Task: estimate the r²SCAN+D3(BJ) result for Li3AgBr4 (space group Pm-3m).
Answer: enthalpy of mixing ΔH_mix from the Fm-3m end members AgBr and LiBr 26.41 meV atom⁻¹